Calculated properties

Calculations on Li$_{3}$Se$_{2}$Te$_{2}$V (Cmm2, orthorhombic) with hybrid DFT (HSE06) yield a ΔE$_{f}$ of -0.92 eV per atom.

With hybrid DFT (HSE06), we obtain for Ni$_{2}$P$_{2}$Zr (I4/mmm, tetragonal) a computed energy band gap of 0.00 eV.

With optB88-vdW, we obtain for ordered SnSi$_{1.5}$Ge$_{0.5}$C$_{2}$ (R3m, rhombohedral) a V/N of 14.9 A^3/atom.

Calculations on Al2PSb (P-4m2) (+1% biaxial strain in the (110) plane) with DFT (PBEsol) yield a V/N of 24.7 A^3/atom.